DFT results

Task: estimate the scalar-relativistic Hartree-Fock result for a free pair of neutral silver and cadmium atoms (lowest electronic state found, head-on collision, by centre-of-mass energy) (remark: not checked against measurements).
Answer: internuclear separation at closest approach for E = 1000 eV 0.710 Å and internuclear separation at closest approach for E = 3000 eV 0.513 Å

Q: What does scalar-relativistic r2SCAN give for a free pair of neutral silicon and lutetium atoms (lowest electronic state found, head-on collision, by centre-of-mass energy) (remark: not checked against measurements)?
A: The internuclear separation at closest approach for E = 1 eV is 1.873 Å, the internuclear separation at closest approach for E = 3 eV is 1.755 Å, the internuclear separation at closest approach for E = 10 eV is 1.544 Å, the internuclear separation at closest approach for E = 30 eV is 1.303 Å, the internuclear separation at closest approach for E = 100 eV is 1.034 Å and the internuclear separation at closest approach for E = 300 eV is 0.786 Å.

Q: What does scalar-relativistic CCSD(T) give for an isolated pair of neutral Se and Bi atoms (lowest electronic state found, head-on collision, by centre-of-mass energy) (remark: not checked against measurements)?
A: The internuclear separation at closest approach for E = 300 eV is 0.961 Å.

Q: What does scalar-relativistic r2SCAN give for a free pair of neutral xenon and barium atoms (lowest electronic state found, head-on collision, by centre-of-mass energy) (remark: not checked against measurements)?
A: The internuclear separation at closest approach for E = 1 eV is 2.865 Å, the internuclear separation at closest approach for E = 3 eV is 2.515 Å, the internuclear separation at closest approach for E = 10 eV is 2.132 Å, the internuclear separation at closest approach for E = 30 eV is 1.779 Å, the internuclear separation at closest approach for E = 100 eV is 1.382 Å and the internuclear separation at closest approach for E = 300 eV is 1.046 Å.

Task: estimate the scalar-relativistic PBE0 result for an isolated pair of neutral Hf and Re atoms (lowest electronic state found, head-on collision, by centre-of-mass energy) (remark: not checked against measurements; lacks spin-orbit coupling, which matters here).
Answer: internuclear separation at closest approach for E = 1 eV 1.767 Å, internuclear separation at closest approach for E = 3 eV 1.701 Å, internuclear separation at closest approach for E = 10 eV 1.569 Å, internuclear separation at closest approach for E = 30 eV 1.402 Å and internuclear separation at closest approach for E = 100 eV 1.183 Å

Task: estimate the scalar-relativistic CCSD(T) result for a free pair of neutral carbon and xenon atoms (lowest electronic state found, head-on collision, by centre-of-mass energy) (remark: not checked against measurements).
Answer: internuclear separation at closest approach for E = 1000 eV 0.4406 Å and internuclear separation at closest approach for E = 3000 eV 0.2776 Å

Task: estimate the scalar-relativistic Hartree-Fock result for a free pair of neutral tin and antimony atoms (lowest electronic state found, head-on collision, by centre-of-mass energy) (remark: not checked against measurements).
Answer: internuclear separation at closest approach for E = 1 eV 2.241 Å, internuclear separation at closest approach for E = 3 eV 2.076 Å, internuclear separation at closest approach for E = 10 eV 1.817 Å, internuclear separation at closest approach for E = 30 eV 1.549 Å, internuclear separation at closest approach for E = 100 eV 1.252 Å and internuclear separation at closest approach for E = 300 eV 1.002 Å

Q: What does scalar-relativistic MP2 give for a free pair of neutral krypton and rubidium atoms (lowest electronic state found, head-on collision, by centre-of-mass energy) (remark: not checked against measurements)?
A: The internuclear separation at closest approach for E = 1 eV is 2.646 Å, the internuclear separation at closest approach for E = 3 eV is 2.313 Å, the internuclear separation at closest approach for E = 10 eV is 1.936 Å, the internuclear separation at closest approach for E = 30 eV is 1.577 Å, the internuclear separation at closest approach for E = 100 eV is 1.188 Å and the internuclear separation at closest approach for E = 300 eV is 0.886 Å.

Q: What does scalar-relativistic ωB97M-V give for a free pair of neutral hydrogen and xenon atoms (lowest electronic state found, head-on collision, by centre-of-mass energy) (remark: not checked against measurements)?
A: The internuclear separation at closest approach for E = 1000 eV is 0.2115 Å and the internuclear separation at closest approach for E = 3000 eV is 0.1126 Å.

Task: estimate the scalar-relativistic CCSD(T) result for a free pair of neutral gallium and antimony atoms (lowest electronic state found, head-on collision, by centre-of-mass energy) (remark: not checked against measurements).
Answer: internuclear separation at closest approach for E = 1 eV 1.955 Å, internuclear separation at closest approach for E = 3 eV 1.830 Å, internuclear separation at closest approach for E = 10 eV 1.619 Å, internuclear separation at closest approach for E = 30 eV 1.381 Å, internuclear separation at closest approach for E = 100 eV 1.113 Å and internuclear separation at closest approach for E = 300 eV 0.887 Å

Q: What does scalar-relativistic Hartree-Fock give for a free pair of neutral lanthanum and gold atoms (lowest electronic state found, head-on collision, by centre-of-mass energy) (remark: not checked against measurements)?
A: The internuclear separation at closest approach for E = 1 eV is 2.232 Å, the internuclear separation at closest approach for E = 3 eV is 2.088 Å, the internuclear separation at closest approach for E = 10 eV is 1.827 Å, the internuclear separation at closest approach for E = 30 eV is 1.563 Å, the internuclear separation at closest approach for E = 100 eV is 1.279 Å and the internuclear separation at closest approach for E = 300 eV is 1.035 Å.

Task: estimate the scalar-relativistic PBE0 result for a free pair of neutral potassium and nickel atoms (lowest electronic state found, head-on collision, by centre-of-mass energy) (remark: not checked against measurements).
Answer: internuclear separation at closest approach for E = 1000 eV 0.502 Å and internuclear separation at closest approach for E = 3000 eV 0.3347 Å

Task: estimate the scalar-relativistic CCSD(T) result for a free pair of neutral titanium and ruthenium atoms (lowest electronic state found, head-on collision, by centre-of-mass energy) (remark: not checked against measurements; less sure, as one determinant describes the pair poorly).
Answer: internuclear separation at closest approach for E = 1 eV 1.470 Å, internuclear separation at closest approach for E = 3 eV 1.432 Å and internuclear separation at closest approach for E = 10 eV 1.341 Å

Task: estimate the scalar-relativistic Hartree-Fock result for a free pair of neutral titanium and rhenium atoms (lowest electronic state found, head-on collision, by centre-of-mass energy) (remark: not checked against measurements).
Answer: internuclear separation at closest approach for E = 300 eV 0.844 Å, internuclear separation at closest approach for E = 1000 eV 0.626 Å and internuclear separation at closest approach for E = 3000 eV 0.4477 Å

Q: What does scalar-relativistic r2SCAN give for a free pair of neutral ruthenium and silver atoms (lowest electronic state found, head-on collision, by centre-of-mass energy) (remark: not checked against measurements)?
A: The internuclear separation at closest approach for E = 1000 eV is 0.697 Å and the internuclear separation at closest approach for E = 3000 eV is 0.4981 Å.

Q: What does scalar-relativistic MP2 give for a free pair of neutral arsenic and thallium atoms (lowest electronic state found, head-on collision, by centre-of-mass energy) (remark: not checked against measurements; lacks spin-orbit coupling, which matters here)?
A: The internuclear separation at closest approach for E = 1 eV is 1.995 Å, the internuclear separation at closest approach for E = 3 eV is 1.866 Å, the internuclear separation at closest approach for E = 10 eV is 1.661 Å, the internuclear separation at closest approach for E = 30 eV is 1.434 Å and the internuclear separation at closest approach for E = 100 eV is 1.171 Å.

Q: What does scalar-relativistic r2SCAN give for a free pair of neutral neon and mercury atoms (lowest electronic state found, head-on collision, by centre-of-mass energy) (remark: not checked against measurements)?
A: The internuclear separation at closest approach for E = 1 eV is 2.169 Å, the internuclear separation at closest approach for E = 3 eV is 1.872 Å, the internuclear separation at closest approach for E = 10 eV is 1.558 Å, the internuclear separation at closest approach for E = 30 eV is 1.290 Å, the internuclear separation at closest approach for E = 100 eV is 1.004 Å and the internuclear separation at closest approach for E = 300 eV is 0.759 Å.

Q: What does scalar-relativistic CCSD(T) give for an isolated pair of neutral Co and Ni atoms (lowest electronic state found, head-on collision, by centre-of-mass energy) (remark: not checked against measurements)?
A: The internuclear separation at closest approach for E = 30 eV is 1.162 Å, the internuclear separation at closest approach for E = 300 eV is 0.721 Å, the internuclear separation at closest approach for E = 1000 eV is 0.523 Å and the internuclear separation at closest approach for E = 3000 eV is 0.3735 Å.

Q: What does scalar-relativistic CCSD(T) give for a free pair of neutral titanium and zinc atoms (lowest electronic state found, head-on collision, by centre-of-mass energy) (remark: not checked against measurements)?
A: The internuclear separation at closest approach for E = 1000 eV is 0.521 Å and the internuclear separation at closest approach for E = 3000 eV is 0.3593 Å.

Task: estimate the scalar-relativistic r2SCAN result for a free pair of neutral arsenic and rhodium atoms (lowest electronic state found, head-on collision, by centre-of-mass energy) (remark: not checked against measurements).
Answer: internuclear separation at closest approach for E = 1000 eV 0.629 Å and internuclear separation at closest approach for E = 3000 eV 0.4555 Å

Task: estimate the scalar-relativistic CCSD(T) result for a free pair of neutral manganese and nickel atoms (lowest electronic state found, head-on collision, by centre-of-mass energy) (remark: not checked against measurements; less sure, as one determinant describes the pair poorly).
Answer: internuclear separation at closest approach for E = 1 eV 1.775 Å, internuclear separation at closest approach for E = 3 eV 1.600 Å, internuclear separation at closest approach for E = 10 eV 1.387 Å and internuclear separation at closest approach for E = 1000 eV 0.518 Å

Task: estimate the scalar-relativistic ωB97M-V result for a free pair of neutral molybdenum and tungsten atoms (lowest electronic state found, head-on collision, by centre-of-mass energy) (remark: not checked against measurements).
Answer: internuclear separation at closest approach for E = 300 eV 0.936 Å, internuclear separation at closest approach for E = 1000 eV 0.710 Å and internuclear separation at closest approach for E = 3000 eV 0.523 Å

Q: What does scalar-relativistic CCSD(T) give for an isolated pair of neutral Li and N atoms (lowest electronic state found, head-on collision, by centre-of-mass energy) (remark: not checked against measurements)?
A: The internuclear separation at closest approach for E = 1000 eV is 0.146 Å and the internuclear separation at closest approach for E = 3000 eV is 0.0684 Å.

Task: estimate the scalar-relativistic Hartree-Fock result for an isolated pair of neutral Na and Kr atoms (lowest electronic state found, head-on collision, by centre-of-mass energy) (remark: not checked against measurements).
Answer: internuclear separation at closest approach for E = 1 eV 2.327 Å, internuclear separation at closest approach for E = 3 eV 1.974 Å, internuclear separation at closest approach for E = 10 eV 1.621 Å, internuclear separation at closest approach for E = 30 eV 1.290 Å, internuclear separation at closest approach for E = 100 eV 0.933 Å and internuclear separation at closest approach for E = 300 eV 0.694 Å

Task: estimate the scalar-relativistic PBE0 result for a free pair of neutral niobium and technetium atoms (lowest electronic state found, head-on collision, by centre-of-mass energy) (remark: not checked against measurements).
Answer: internuclear separation at closest approach for E = 1000 eV 0.670 Å and internuclear separation at closest approach for E = 3000 eV 0.4753 Å

Q: What does scalar-relativistic CCSD(T) give for an isolated pair of neutral F and Cd atoms (lowest electronic state found, head-on collision, by centre-of-mass energy) (remark: not checked against measurements)?
A: The internuclear separation at closest approach for E = 1000 eV is 0.4768 Å and the internuclear separation at closest approach for E = 3000 eV is 0.3104 Å.

Task: estimate the scalar-relativistic ωB97M-V result for a free pair of neutral silver and lead atoms (lowest electronic state found, head-on collision, by centre-of-mass energy) (remark: not checked against measurements).
Answer: internuclear separation at closest approach for E = 300 eV 1.021 Å, internuclear separation at closest approach for E = 1000 eV 0.764 Å and internuclear separation at closest approach for E = 3000 eV 0.561 Å

Task: estimate the scalar-relativistic PBE0 result for a free pair of neutral tin and mercury atoms (lowest electronic state found, head-on collision, by centre-of-mass energy) (remark: not checked against measurements).
Answer: internuclear separation at closest approach for E = 1 eV 2.225 Å, internuclear separation at closest approach for E = 3 eV 2.056 Å, internuclear separation at closest approach for E = 10 eV 1.813 Å, internuclear separation at closest approach for E = 30 eV 1.564 Å, internuclear separation at closest approach for E = 100 eV 1.284 Å and internuclear separation at closest approach for E = 300 eV 1.026 Å

Q: What does scalar-relativistic MP2 give for a free pair of neutral boron and fluorine atoms (lowest electronic state found, head-on collision, by centre-of-mass energy) (remark: not checked against measurements)?
A: The internuclear separation at closest approach for E = 1 eV is 0.893 Å, the internuclear separation at closest approach for E = 3 eV is 0.869 Å, the internuclear separation at closest approach for E = 10 eV is 0.807 Å, the internuclear separation at closest approach for E = 30 eV is 0.704 Å, the internuclear separation at closest approach for E = 100 eV is 0.548 Å and the internuclear separation at closest approach for E = 300 eV is 0.3758 Å.

Task: estimate the scalar-relativistic CCSD(T) result for an isolated pair of neutral N and Y atoms (lowest electronic state found, head-on collision, by centre-of-mass energy) (remark: not checked against measurements).
Answer: internuclear separation at closest approach for E = 1 eV 1.382 Å, internuclear separation at closest approach for E = 3 eV 1.327 Å, internuclear separation at closest approach for E = 10 eV 1.206 Å, internuclear separation at closest approach for E = 30 eV 1.041 Å, internuclear separation at closest approach for E = 100 eV 0.832 Å and internuclear separation at closest approach for E = 300 eV 0.626 Å

Q: What does scalar-relativistic Hartree-Fock give for a free pair of neutral ruthenium and lanthanum atoms (lowest electronic state found, head-on collision, by centre-of-mass energy) (remark: not checked against measurements)?
A: The internuclear separation at closest approach for E = 3 eV is 1.836 Å, the internuclear separation at closest approach for E = 10 eV is 1.641 Å, the internuclear separation at closest approach for E = 30 eV is 1.442 Å, the internuclear separation at closest approach for E = 100 eV is 1.201 Å, the internuclear separation at closest approach for E = 300 eV is 0.974 Å and the internuclear separation at closest approach for E = 1000 eV is 0.718 Å.

Q: What does scalar-relativistic r2SCAN give for a system of two uncharged Li atoms in free space (lowest electronic state found, head-on collision, by centre-of-mass energy) (remark: not checked against measurements)?
A: The internuclear separation at closest approach for E = 1 eV is 1.678 Å, the internuclear separation at closest approach for E = 3 eV is 1.325 Å, the internuclear separation at closest approach for E = 10 eV is 0.854 Å, the internuclear separation at closest approach for E = 30 eV is 0.594 Å, the internuclear separation at closest approach for E = 100 eV is 0.366 Å and the internuclear separation at closest approach for E = 300 eV is 0.1962 Å.